Calculated properties

| Compound | Space group | Functional | Density of states within about 0.4 eV of the Fermi energy [states/eV per atom] |
|---|---|---|---|
| tetragonal Ta8Ag | I4/mmm | r2SCAN | 0.866 |